When HfZr2C2 (space group Fddd, No. 70) is calculated with r2SCAN meta-GGA, the red-green coordinate a* minus yellow-blue coordinate b* is -2.1.
When AgInSiTe4 (space group I-4) (temperature: 300) is calculated with r2SCAN+rVV10, the r2SCAN-BTE phonon thermal conductivity at room temperature, maximised over all directions is 2.24 W m⁻¹ K⁻¹, the direction-averaged phonon thermal conductivity of the isotopically pure crystal at room temperature from the Boltzmann transport equation with r2SCAN is 1.94 W m⁻¹ K⁻¹, the 4-phonon to total scattering rate ratio for heat-carrying modes (phonon BTE, r2SCAN, 300 K) is 16.6 %, the phonon mean-free-path at a normalised accumulated thermal conductivity of 0.5 at room temperature (Peierls–Boltzmann equation, r²SCAN) is 59.8 nm, the r2SCAN phonon thermal conductivity in the a direction at room temperature from Boltzmann transport theory is 1.76 W m⁻¹ K⁻¹ and the BTE-calculated b-direction phonon thermal conductivity κ_ph at room temperature in r2SCAN is 1.76 W m⁻¹ K⁻¹.